Simulation summary

Q: What does DFT (LDA) give for Ni3Ga2Sn2 [Cm, #8]?
A: The E_f is -0.23 eV per atom.

Q: What does hybrid DFT (HSE06) give for Cs4Fe2S5 [Cm, #8] (remark: not the ground state)?
A: The largest atomic spin magnetic moment is 3.635 Bohr magnetons.